{"formula": "MgCuP", "sg": "P63/mmc", "xc": "DFT-LDA", "density of states within about 0.4 eV of the Fermi level [states/eV per atom]": 0.122}
{"formula": "ScZrSi", "sg": "P31m", "case": "Al_Si (next to 6 Sc and 3 Zr), 1/18 substitution", "xc": "HSEsol", "density of states within about 0.4 eV of the Fermi level [states/eV per atom]": 0.735}
{"formula": "Hf₂TiTe₆", "sg": "R3̄", "case": "Cuᵢ⁰, 36-atom host supercell", "xc": "r2SCAN+D3(BJ)-ATM", "density of states within about 0.4 eV of the Fermi level [states/eV per atom]": 0.406}
{"formula": "Ba₃Ga₂", "sg": "P4/mbm", "case": "Krᵢ⁰, 30-atom host supercell", "xc": "r2SCAN+SOC", "density of states within about 0.4 eV of the Fermi level [states/eV per atom]": 1.017}
{"formula": "HfZr3N2", "sg": "P-3m1", "xc": "DFT (PBEsol)", "density of states within about 0.4 eV of the Fermi level [states/eV per atom]": 0.747}
{"formula": "Co₂Ga₂Ge", "sg": "P3̄m1", "case": "Sn_Ga, 1/12 substitution", "xc": "r2SCAN+rVV10+SOC", "density of states within about 0.4 eV of the Fermi level [states/eV per atom]": 0.591}
{"formula": "Zr4AuSnC2", "sg": "P-6m2", "case": "neutral C interstitial, 32-atom cell", "xc": "r2SCAN meta-GGA", "density of states within about 0.4 eV of the Fermi level [states/eV per atom]": 0.428}
{"formula": "NbCo₃Al₂", "sg": "P4/mmm", "xc": "WC", "density of states within about 0.4 eV of the Fermi level [states/eV per atom]": 0.624}
{"formula": "Heusler MnCo₂Si", "sg": "Fm3̄m", "xc": "rVV10", "density of states within about 0.4 eV of the Fermi level [states/eV per atom]": 0.369, "spin polarisation near the Fermi level [%]": 70.58, "largest spin moment on one atom [μB]": 2.906, "experiment": "ordered moment 3.6 μB (L21, for Mn)"}
{"formula": "In3Ga3N5As", "sg": "Cm", "xc": "HSE06 hybrid DFT", "density of states within about 0.4 eV of the Fermi level [states/eV per atom]": 0.047}
{"formula": "perovskite LaNiO₃", "sg": "R3̄c", "xc": "r2SCAN-L", "density of states within about 0.4 eV of the Fermi level [states/eV per atom]": 0.188, "spin polarisation near the Fermi level [%]": 25.37, "largest spin moment on one atom [μB]": 0.881}
{"formula": "MnPd₄CuNi₃", "sg": "Fmm2", "xc": "DFT (PBEsol)", "remark": "doubtful: the average over energy may be far from the value at the Fermi level itself, and can even change the other way", "density of states within about 0.4 eV of the Fermi level [states/eV per atom]": 1.237, "spin polarisation near the Fermi level [%]": -16.88}
{"formula": "NiAgCu₂In₂", "sg": "P3m1", "xc": "HSE06 hybrid DFT", "density of states within about 0.4 eV of the Fermi level [states/eV per atom]": 0.264}
{"formula": "Hf₅Si₃", "sg": "P6₃/mcm", "case": "Ru_Si, 1/12 substitution", "xc": "DFT (PBEsol)", "density of states within about 0.4 eV of the Fermi level [states/eV per atom]": 0.588}
{"formula": "CaPd2Zn2", "sg": "P4/mbm", "xc": "HSE06 hybrid DFT", "density of states within about 0.4 eV of the Fermi level [states/eV per atom]": 0.280}
{"formula": "Zr2Pt3Se10", "sg": "P-3m1", "case": "Sb substituting for Se (site 4 of 5), 1 in 30", "xc": "HSEsol", "density of states within about 0.4 eV of the Fermi level [states/eV per atom]": 0.129}
{"formula": "La₁₂InSn₃", "sg": "P4/mmm", "xc": "vdW-DF2", "density of states within about 0.4 eV of the Fermi level [states/eV per atom]": 1.296}
{"formula": "SrPd₂GaSn", "sg": "P4/nmm", "xc": "MS0", "density of states within about 0.4 eV of the Fermi level [states/eV per atom]": 0.519}
{"formula": "TiW4Si10", "sg": "I4/mmm", "case": "Al substituting for Si (site 5 of 5), 5% Al", "xc": "rVV10+SOC", "density of states within about 0.4 eV of the Fermi level [states/eV per atom]": 0.253}
{"formula": "Ti3Cr2Si3", "sg": "P63/mcm", "case": "Hf substituting for Ti, 1 in 12", "xc": "v2-sregTM", "density of states within about 0.4 eV of the Fermi level [states/eV per atom]": 0.735}
{"formula": "V₃CrSe₈", "sg": "R3̄m", "case": "P_Se (next to 1 Cr and 2 V), 1/16 substitution", "xc": "rVV10", "density of states within about 0.4 eV of the Fermi level [states/eV per atom]": 0.635, "spin polarisation near the Fermi level [%]": -8.26, "net spin moment of the cell [μB]": 4.131, "largest spin moment on one atom [μB]": 2.244}
{"formula": "Rh₃Sn₄", "sg": "P1̄", "xc": "DFT (PBEsol)", "density of states within about 0.4 eV of the Fermi level [states/eV per atom]": 0.535}
{"formula": "BaInP", "sg": "Pnma", "case": "Se_P, 1/8 substitution", "xc": "r2SCAN meta-GGA", "density of states within about 0.4 eV of the Fermi level [states/eV per atom]": 0.256}
{"formula": "Pd₅SnTeSe", "sg": "Cmmm", "xc": "DFT-LDA", "density of states within about 0.4 eV of the Fermi level [states/eV per atom]": 0.439}